First-principles data

Formula & Space group & Case & Functional & Result \\
\hline
Co3Fe5Pd2 & P4/mmm & (101) slab, 10.8 Å film & PBEsol & surface energy γ 2.5 J/m2 \\
ordered Ag2SiSe0.5S0.5Te2 & Cm & - & PET-MAD-S 1.6 (machine-learned potential) & formation energy per atom -0.2 eV atom⁻¹ \\
GaRh9W2 & P4/mmm & Zr(W), 1 in 8 & r²SCAN & density of states within about 0.4 eV of the Fermi energy 0.666 states/eV per atom \\
YSO & Cmce & (110) surface, 5.1 Å film & r²SCAN & calculated lowest direct bandgap 2.582 eV \\
Cu5Ni5Sc2 & Pmmm & neutral Sc(i), 24-atom cell, from the pure elements & r²SCAN & formation energy E_f 0.9 eV \\
CrRh2Sn & P4/mmm & - & PBEsol & density of states within about 0.4 eV of the Fermi energy 0.765 states/eV per atom; spin polarisation in the vicinity of the Fermi level 55.16 %; largest on-site spin moment 3.163 μ_B \\
MnRhZr2 & P4/mmm & (110) slab, 6.8 Å film & r²SCAN & calculated band gap 0.0 eV \\
InGaS2 & Cm & sheet, 3 layers & rev-vdW-DF2 & cleavage energy Ecl 0.4 J/m2 \\